Calculated properties

BaInSnH (P3m1) by SevenNet-l3i5 (machine-learned potential) → average volume per atom 27.6 Å^3/atom
LaV2Si2C (P4/mmm, tetragonal) by GGA-PBEsol → average volume per atom 15.1 Å^3/atom
Fe2PtNi3 (P4/mmm) by OFR2 (remark: doubtful: it includes the strain energy of another functional's geometry) → formation enthalpy -0.04 eV/atom
MnP-type palladium monosilicide (Pnma, orthorhombic) by PBEsol+DMFT → largest persistent d-electron local moment in the paramagnet 0.000 Bohr magnetons, max. instantaneous d moment 0.779 Bohr magnetons, effective mass enhancement 1.012
LaNb2Si2C (P4/mmm, tetragonal) by HSE (remark: doubtful: it includes the strain energy of another functional's geometry) → formation enthalpy -0.71 eV/atom
LaRuIrAsSi (P4mm), 2 + 2 superlattice by GGA-PBEsol → average DOS within approximately ±0.4 eV of the Fermi level 0.484 states/eV per atom
MgCoPtIn (P4/mmm), 2 + 2 superlattice by r²SCAN → average volume per atom 15.3 Å^3/atom
Cs2CAs2 (C2/m, monoclinic) by AM05 (remark: doubtful) → m_e* 1.22 m₀
Ta2Si (ditantalum silicide) (I4/mcm, tetragonal) by HSE → average DOS within approximately ±0.4 eV of the Fermi level 0.414 states/eV per atom
Ti3Ag3Pt2 (R-3m, rhombohedral), 1 + 1 superlattice by r²SCAN → ρ_calc 10.95 g/cm3, mean distance to the closest neighbouring atom 2.840 Å, unit-cell edge length a 5.680 Å, length of lattice vector c 13.97 Å, average bond length from Ti to its 12 closest atoms 2.844 Å, average bond length from Ag to its 12 closest atoms 2.844 Å
AgIn3SbAsSe2 (Pmm2, orthorhombic), 1 + 1 superlattice by PET-OMAD-S (machine-learned potential) → average volume per atom 29.3 Å^3/atom
MnNi4Cu3 (P4/mmm, tetragonal) by DFT-LDA → total magnetic moment per atom 0.38 μB/atom
Hf4MnFe3 (P4/mmm, tetragonal) by BLYP → total magnetic moment per atom 0.00 μB/atom
Hf2Zr4Pt3Rh3 (Pmmn, orthorhombic), 2 + 2 superlattice by GGA-PBEsol → formation enthalpy -0.97 eV/atom
Mg2LiY (P4/mmm, tetragonal), 3 + 3 superlattice by HSE → computed band gap E_g 0.00 eV
HfFeZn2Ag2 (P-4m2, tetragonal), 2 + 2 superlattice by r²SCAN+SOC → average DOS within approximately ±0.4 eV of the Fermi level 0.549 states/eV per atom, highest spin moment of any atom 2.803 Bohr magnetons, largest orbital moment magnitude on any atom 0.065 Bohr magnetons
Y2InGaC2O2 (P3m1), 1 + 1 superlattice by r²SCAN → hole effective mass (harmonic mean over directions) 0.568 m₀
TaCuNiPd (P21/m, monoclinic), 1 + 1 superlattice by r²SCAN → formation enthalpy -0.21 eV/atom
ZrNbMo2Si2 (Pmn21, orthorhombic) by HISS → average DOS within approximately ±0.4 eV of the Fermi level 0.418 states/eV per atom
Ta2Cu3Ni3 (P-6m2, hexagonal) by MACE-MPA-0 (machine-learned potential) → elastic stiffness coefficient c44 55.41 GPa, highest phonon frequency at q = 0 for the cell used in the calculation 217.0 cm⁻¹, VRH Poisson's ratio 0.345, longitudinal sound speed in the polycrystalline material 4.612 km s⁻¹, transverse sound velocity v_t of the polycrystalline aggregate 2.243 km s⁻¹, θ_D^el 320.3 K
HfTiI5Br (Amm2, orthorhombic), 2 + 2 superlattice by HSEsol (remark: doubtful) → highest spin moment of any atom 1.048 Bohr magnetons
Sn2Ge2SSe3 (Pm, monoclinic), 4 + 4 superlattice by rev-vdW-DF2 → hole effective mass (harmonic mean over directions) 0.240 m₀
InAl2PSb2 (Imm2) by GGA-PBEsol → hole effective mass (harmonic mean over directions) 0.157 m₀, shear modulus (VRH average) 30.10 GPa, Young's modulus E in the Hill approximation 76.97 GPa, VRH Poisson's ratio 0.279, empirical Vickers hardness estimate 4.545 GPa, longitudinal sound speed in the polycrystalline material 4.698 km s⁻¹
Sr2MnZnO2SeS (P3m1, trigonal), 1 + 1 superlattice by HSE → highest spin moment of any atom 4.449 Bohr magnetons, median optical transition energy 7.900 eV